DFT results

crystal & symmetry & case & method & remark & result \\
\hline
polar orthorhombic HfO$_{2}$ & No. 29 & vacancy on the hafnium sublattice (VHf), ground-state configuration in each charge state & DFT-HSE06 & not checked against measurements & formation energy change ΔE$_{form}$ at the VBM for defect charge -2 and a -1.5% hydrostatic change in cell volume 111 meV; formation energy change ΔE$_{form}$ at the VBM for defect charge -2 and a +1.5% hydrostatic change in cell volume -124 meV; strain-induced shift in formation energy under -2% in-plane biaxial strain on (001), q = -2, E$_{F}$ = E$_{VBM}$ -167 meV; strain-induced shift in formation energy under +2% in-plane biaxial strain on (001), q = -2, E$_{F}$ = E$_{VBM}$ -51 meV; strain-induced shift in formation energy for charge state q = -2 with E$_{F}$ at the valence band maximum, uniaxial stress along [100], ε = -1% -84 meV; strain-induced shift in formation energy for charge state q = -2 with E$_{F}$ at the valence band maximum, uniaxial stress along [100], ε = +1% 71 meV \\
wz-GaN:Zn,Ti with 16.7% Zn and 16.7% Ti as percentages of all cation sites & - & zero external stress, single Ga$_{32}$Zn$_{8}$Ti$_{8}$N$_{48}$ SQS cell, concerted ferroelectric switching via layered hexagonal geometry & DFT (LDA) & not checked against measurements & ferroelectric switching energy barrier 294.1 meV per formula unit; ΔE(reversed − initial), same dopant site occupancy -0.7 meV per formula unit; P$_{s}$ = ΔP/2 along the c axis 132.6 μC/cm² \\
amorphous SiO2 with 4.1 OH per nm² & - & reaction O-[C3H9Si]* + MoO2Cl2 → O-MoO2Cl* + [C3H9Si]Cl at a full inhibitor layer of (dimethylamino)trimethylsilane (bound by SiMe3(NMe2) + H* → SiC3H9* + C2H7N; 2.8 per nm²), less one molecule per cell,, 1.45 nm² cell & r2SCAN+rVV10 & one patch of a glass that a learned potential made; the slab has a lower form & q$_{B}$(reacting O, TS) from Bader charge analysis -1.52 e; q$_{B}$(reacting Si, TS) from Bader charge analysis 2.87 e; q$_{B}$(reacting Mo, TS) from Bader charge analysis 2.60 e; q$_{B}$(reacting Cl, TS) from Bader charge analysis -0.63 e \\
melt-quenched amorphous InGaZnO$_{4}$ (quench rate 3 K/ps) & - & O atom (bonded to 2 Ga and 1 Zn; 3.72 Å from the defect) at an O vacancy holding one H (charge -1; as H on metal; the missing O was bonded to 1 In, 1 Ga and 1 Zn; nearest metals In at 1.7 Å, Ga at 1.8 Å, Zn at 2.1 Å, Zn at 2.8 Å and Ga at 3.1 Å) & HSE06 on r2SCAN geometries & such values missed their lab check; a learned potential made the glass; metals trap two of the electrons, and in HSE06 such forms are almost never as stable as charge +1 & ¹⁷O quadrupole coupling C_Q (eQV_zz/h) 4.90 MHz \\
wurtzite Al$_{0.67}$Sc$_{0.33}$N containing 8.33 at.% lanthanum relative to total cations & - & (0001) film, ε$_{xx}$ = ε$_{yy}$ = +3%, single SQS cell (Al$_{28}$Sc$_{16}$La$_{4}$N$_{48}$) & DFT (LDA) & the same calculation in r2SCAN+rVV10 missed its lab check & k$_{t}$^2 31.2 % \\
2H-MoS2 & P63/mmc & As on Mo's site & r2SCAN+rVV10 & - & Q$_{Bader}$(As), q = 0 0.95 e; Q$_{Bader}$(As), q = -1 0.89 e; Q$_{Bader}$(As), q = -2 0.92 e \\
aqueous cleavage of the Si-O bond of Si(OH)2-O in the ring Si(OH)2O(SiH2O)4 (a cluster model of SiO2) by HF2⁻ & - & 1 M etchant, 3 more waters treated explicitly, associative channel & ωB97M-V/SMD//B3LYP-D4 & this method missed its lab check & electronic energy of the pre-reaction complex with respect to the separated reactants -60.7 kJ mol⁻¹; electronic energy of TS1 (Si–F bond formation) relative to the isolated reactants -45.1 kJ mol⁻¹; E$_{el}$(INT1, adduct) − E$_{el}$(separated reactants) -56.0 kJ mol⁻¹; electronic energy of the second saddle point (2 H transferred) relative to the separated-reactant asymptote -29.9 kJ mol⁻¹; INT2 (adduct) electronic energy relative to infinitely separated reactants -44.2 kJ mol⁻¹; third-step (Si–O bond scission) transition-state electronic energy relative to the reactants at infinite separation -40.0 kJ mol⁻¹ \\
otherwise H-covered Si(001)-2×1 with unrebonded SB steps & - & reaction BH3(g) → BH2* + H* (dissociative adsorption) at two neighbouring atoms of a step's edge (bare Si and bare Si), 4.73 nm² cell & r2SCAN+rVV10 & the saddle may be that of another motion & zero-point vibrational energy (ZPVE) correction to the barrier height, measured from the adsorbed state -0.01 eV; ΔZPE of the transition state relative to the separated reactants 0.05 eV \\
gaseous Mo(CO)6 & - & at 10 Pa with 100 Pa N$_{2}$ as the bath gas & unimolecular rate theory on ωB97M(2)//PBE0-D3(BJ) & the same calculation in ωB97M-V missed its lab check on main-group rates & log10(k$_{max}$ / s⁻¹) for total one-step unimolecular decomposition at 100 °C, with k$_{max}$ an upper bound -4.6; log10(k$_{max}$ / s⁻¹) for total one-step unimolecular decomposition at 200 °C, with k$_{max}$ an upper bound 0.3; log10(k$_{max}$ / s⁻¹) for total one-step unimolecular decomposition at 300 °C, with k$_{max}$ an upper bound 3.5; log10(k$_{max}$ / s⁻¹) for total one-step unimolecular decomposition at 400 °C, with k$_{max}$ an upper bound 5.2; temperature at which the upper bound on the total single-step unimolecular decomposition rate constant reaches 0.01 s⁻¹ 145 °C \\
IrNb & No. 51 & r2SCAN-optimized geometry with lattice parameters b < c < a & LAK + Boltzmann transport with a constant mean free path & the same calculation in r2SCAN missed its lab check & Hall carrier density at 295 K from the absolute value of the average Hall coefficient 9.11 ×10²² cm⁻³; Hall mobility per nm of mean free path at 295 K 0.811 cm²/Vs \\
clean Si(001)-2×1 & - & reaction Si2H6(g) → Si2H5* + H* (dissociative adsorption; Si2H5 goes to the C atom and H to the Si atom) at the two atoms of one dimer (bare Si and bare C), 2.36 nm² cell & rev-vdW-DF2//r2SCAN+rVV10 & r2SCAN+rVV10 missed its lab check on barriers & activation barrier from the adsorbed state 0.10 eV; TS energy vs. separated reactants -0.31 eV; reverse activation energy 1.97 eV; overall activation energy, largest rise from any state to a later one 0.10 eV \\
gas-phase TaF$_{5}$ + SiH$_{3}$ abstraction product complex before separation into TaF$_{4}$ and SiH$_{3}$F & - & spin-1/2 state & PBE0-D3(BJ)//ωB97X-D3(BJ) & not checked against measurements; strong spin-orbit coupling is left out & enthalpy minus the summed enthalpies of the isolated reactants, all at 298 K -65.0 kJ mol⁻¹ \\
CNH on the mixed nitrogen/titanium-terminated TiN (100) surface & - & - & rev-vdW-DF2 & - & smallest bond length between C of the adsorbate and N of the surface 1.40 Å; smallest bond length between C of the adsorbate and Ti of the surface 2.12 Å; smallest bond length between N of the adsorbate and Ti of the surface 2.25 Å; C-N bond length of the adsorbed species 1.33 Å; N-H bond length of the adsorbed species 1.03 Å \\
the gas-phase dissociative electron attachment e⁻ + OsI2 → OsI + I⁻ & - & - & ωB97M-V//ωB97X-D3(BJ) & not checked against measurements; includes a large, rough spin-orbit shift & thermodynamic energy threshold E$_{thr}$ at 0 K -0.02 eV \\
sapphire (Al$_{2}$O$_{3}$) & - & substitutional magnesium impurity at the aluminum site (MgAl), charge +1, spin 1, about C1 symmetry, nucleus: Al with 6 O at 1.82 to 1.98 Å, 1.87 Å from the atom with the most spin & DFT-HSE06 & - & quadrupole coupling constant C$_{Q}$(²⁷Al) -2.38 MHz; η$_{EFG}$ 0.17; site spin magnetisation (Voronoi-cell integration) -0.008 electrons; spin-up minus spin-down s occupation in the atom's PAW sphere -0.003 electrons; p contribution to the site's PAW-sphere spin magnetisation -0.005 electrons; d-projected spin magnetization within the atom's PAW sphere -0.002 electrons \\
beta-N$_{4}$Si$_{3}$ & - & vacancy–oxygen complex (VN–ON), charge +1, spin 1/2, on the N site with 3 Si at a mean 1.73 Å and the N site with 3 Si at a mean 1.74 Å, about Cs symmetry, nucleus: Si with 3 N at 1.71 Å, 2.51 Å from the atom with the most spin & DFT-HSE06 & this charge is never the stable one; the isotropic part lacks core polarization & smallest-magnitude principal value of the ²⁹Si hyperfine tensor -240 MHz; ²⁹Si A-tensor principal component of second-largest magnitude -242 MHz; ²⁹Si principal hyperfine coupling constant of largest magnitude -322 MHz \\
a-InGaZnO (In:Ga:Zn = 4:2:3) & - & O atom (bonded to 4 In; 3.58 Å from the defect) at an O vacancy holding one H (charge +1; as H on metal; the missing O was bonded to 1 In, 1 Ga and 1 Zn; nearest metals Ga at 2.0 Å, Zn at 2.0 Å, In at 2.2 Å, In at 3.2 Å and In at 3.3 Å) & DFT-r2SCAN & such values missed their lab check; a learned potential made the glass; includes a lasting rearrangement of the glass & ¹⁷O quadrupole coupling C_Q (eQV_zz/h) 1.87 MHz; quadrupolar asymmetry 0.22 \\
amorphous In-Ga-Zn oxide (In:Ga:Zn = 5:1:6) & - & Zn atom (bonded to 4 O; 3.35 Å from the defect) at an O vacancy holding one H (charge +1; as H on metal; the missing O was bonded to 1 In, 1 Ga and 1 Zn; nearest metals Zn at 1.8 Å, Ga at 2.0 Å, In at 2.7 Å, Zn at 3.3 Å and Zn at 3.4 Å) & HSE06 on r2SCAN geometries & such values missed their lab check; a learned potential made the glass & ⁶⁷Zn quadrupole coupling constant (C_Q) 23.1 MHz \\
the gas-phase reaction Sn(dmamp)2 + H2O → Sn(OH)(dmamp) + Hdmamp & - & dmamp: 1-dimethylamino-2-methyl-2-propoxo & transition-state theory on r2SCAN-D4//PBE0-D3(BJ) & not checked against measurements; the saddle lies below the separated products; the barrier from the reactants' complex may be much higher & log10(k′/s⁻¹), with k′ the pseudo-first-order rate constant at 100 Pa co-reactant and 200 °C -1.2; log10(k′/s⁻¹), with k′ the pseudo-first-order rate constant at 100 Pa co-reactant and 300 °C -0.6; log10(k′/s⁻¹), with k′ the pseudo-first-order rate constant at 100 Pa co-reactant and 400 °C -0.2 \\
bare (110) face of tungsten & - & reaction Zr(NMe2)4 → Zr(NMe2)3* + NMe2* (Zr(NMe2)4 = tetrakis(dimethylamido)zirconium) at a full inhibitor layer of acetylacetone (enol) (bound by Hacac → C5H7O2* + ½ H2; 2.7 per nm²), lateral cell area: 1.48 nm² & rev-vdW-DF2//r2SCAN+rVV10 & not checked against measurements; from a constrained structure, not a true saddle; the inhibitors move aside, over an unknown barrier & apparent activation energy relative to the separated reactants 1.79 eV; E$_{a}$ from the adsorbed state 2.44 eV; ΔE$_{TS}$, inhibited minus uninhibited surface, each at its best site 4.95 eV \\
clean (10$\bar{1}$0) surface of AlN & - & C atom (bonded to 2 C and N) of intact adsorbed aniline, θ = 1.08 nm⁻² & r2SCAN ΔSCF on r2SCAN+rVV10 geometries & not checked against measurements; less sure, as electrons probably drifted into a level that the hole pulls down & ΔE$_{B}$(C 1s) relative to C bound to N and 2 C in aniline(g) 0.22 eV; final-state (screening) part of the C 1s shift (relative to C bonded to N and 2 C in gaseous aniline) -1.53 eV \\
[MnF(OH)(H$_{2}$O)$_{4}$] in aqueous solution & - & high-spin octahedral, S = 5/2 & B3LYP-D4/C-PCM with no outer waters & - & highest harmonic vibrational frequency 3838 cm^-1 \\
atomic O adsorbate on the Al-terminated Al$_{3}$Ta (110) facet & - & least strongly bound atom of the O adlayer (4.3 nm⁻², 3 per cell), lowest-energy site, other adatoms remaining on the surface & rev-vdW-DF2 & - & frequency ν of the softest of the three localized O modes with the host held fixed 373 cm^-1; wavenumber ν̃ of the second highest of three localised oxygen vibrations in a static lattice 510 cm^-1; frequency ν of the stiffest of the three localized O modes with the host held fixed 568 cm^-1 \\
surface reaction BBB_ads → B2_ads + B_ads on IrAl(110), Al/Ir termination & - & - & r2SCAN+rVV10//rev-vdW-DF2 & the same calculation in rev-vdW-DF2 missed its lab check & activation energy from the adsorbed reactant 1.12 eV \\
Sn segregant at the O-terminated Cu(111)/SiO$_{2}$(0001) coincidence interface (SiO$_{2}$ as α-quartz) & - & A = 0.66 nm² per solute, coincidence lattice of 4:1 surface meshes, azimuthal rotation 0°, SiO$_{2}$ strained by 2.8% and 2.8% & RPBE & the same calculation in r2SCAN missed its lab check; an idealized interface, with no sites tried inside the SiO2; the conductor would break within itself first; the bare oxygen-rich face may have a lower form & Rice-Wang strengthening energy per solute atom (positive = strengthening, negative = embrittling), solute remaining on the Cu surface -0.88 eV \\
cubic SrTiO3 & Pm-3m & interstitial Cr & DD-RSH-CAM & a lower state may be missing; less sure for a partly filled d or f shell; an unsure finite-size correction; this method missed its lab check & (5+/4+) thermodynamic transition level above the valence band edge 0.69 eV; (5+/4+) thermodynamic transition level below the conduction band edge 3.58 eV \\
adsorbate-free Mo (110) facet & - & surface Mo atom (bonded to 10 Mo, and to 2 C and N of the adsorbate; level with the adsorbate-free surface's top heavy atom) beside the adsorbed product of the step aniline → NHPh* + H* (aniline dissociates at a bond to H), θ = 0.89 nm⁻² & r2SCAN+rVV10 & the product may have lower forms & shortest Mo–Mo bond 2.66 Å; maximum Mo–Mo bond length 3.22 Å; shortest Mo–C bond length to the adsorbate 2.18 Å; distance from Mo to its farthest bonded C neighbour in the adsorbate 2.53 Å; substrate–adsorbate bond distance d(Mo–N) 2.23 Å \\
the gas-phase abstraction GaF3 + H → GaF2 + HF & - & - & ωB97X-D3(BJ) & - & Hirshfeld charge q(Ga) in the first product 0.60 e; interatomic distance R(H-F) of the newly created bond in the second product 0.93 Å; BO_Mayer(H–F) of the new bond in product 2 0.97 \\
adsorbate-free Cu (111) facet & - & surface Cu atom (bonded to 9 Cu, and to I of the adsorbate; level with the adsorbate-free surface's top heavy atom; one of 3 alike) beside reacted HI (split into I (on Cu) and H (on Cu)), θ = 1.14 nm⁻² & r2SCAN ΔSCF on r2SCAN+rVV10 geometries & its lab check passed, but had no case like this; other products may be lower & Fermi-referenced Cu 2p3/2 XPS binding energy calibrated to a single measured peak 932.70 eV; Cu 2p3/2 CLS relative to the substrate component -0.10 eV; Cu 2p3/2 core-level shift excluding final-state screening, relative to the same line of the substrate -0.22 eV; final-state (screening) contribution to the Cu 2p3/2 binding energy shift from the substrate line 0.12 eV \\
clean Mo(110) compared with amorphous SiO$_{2}$ with an OH density of 4.1 nm⁻² & - & initial uptake of MoO2Br2 after the inhibitor acetylacetone (enol) (100 Pa; a layer with a one-molecule gap in each cell wherever it stays), precursor partial pressure 10 Pa & transition-state theory on r2SCAN+rVV10 (no better than guessing on published processes) & this method missed its lab check on sticking probabilities; first steps on ideal surfaces, not a film's selectivity; one patch of a glass that a learned potential made; the limits are for a further step that takes 1 s or no time; the slab has a lower form; this approach missed its lab check on selectivity; uptake on Mo(110) may be too high & lower limit of log10 of the uptake-rate ratio Mo(110)/SiO$_{2}$ at 250 °C 2.2; lower limit of log10 of the uptake-rate ratio Mo(110)/SiO$_{2}$ at 400 °C 2.8; lower limit of log10 of the uptake-rate ratio Mo(110)/SiO$_{2}$ at 550 °C 3.2; log10(uptake rate on Mo(110) / uptake rate on SiO$_{2}$) at 250 °C, upper limit 4.6; log10(uptake rate on Mo(110) / uptake rate on SiO$_{2}$) at 400 °C, upper limit 4.7; log10(uptake rate on Mo(110) / uptake rate on SiO$_{2}$) at 550 °C, upper limit 4.7 \\
gas-phase reaction Si(CH3)3(NHSi(CH3)3) + HOSiH2OSiH2OH → Si(CH3)3(OSiH2OSiH2OH) + Si(CH3)3(NH2) & - & path: proton relay through the neighboring OH; second reactant: a molecular model of a pair of neighbouring silanols; surface modeled: silica & r2SCAN-D4//ωB97X-D3(BJ) & not checked against measurements; the direct proton transfer may be lower; part of the path wasn't followed, so the barrier may be higher & activation enthalpy at 298 K relative to the separated reactants on the singlet surface 49.1 kJ mol⁻¹ \\
HBr on the diamond (100) (2×1) reconstructed surface with each dimer atom capped by one H & - & adsorbed without dissociation, 0.99/nm² & r2SCAN+rVV10 & - & E$_{def}$(surface) 0.00 eV; adsorbate strain energy (distortion/interaction analysis) 0.00 eV; adsorbate-surface interaction energy E$_{int}$ at the adsorbed geometry -0.18 eV; nonlocal dispersion component of E$_{ads}$ -0.11 eV; ΔE$_{ZPE}$ on adsorption 0.01 eV; harmonic wavenumber of the highest-frequency adsorbate mode 2584 cm^-1 \\